Computed values

- RhYMg in P31m, Zr<sub>Y</sub> center, 1-in-9 replacement: PBEsol energy of substitution 0.53 eV
- Ru<sub>3</sub>NbTi<sub>2</sub> in P4/mmm: HSE06 calculated band gap 0.00 eV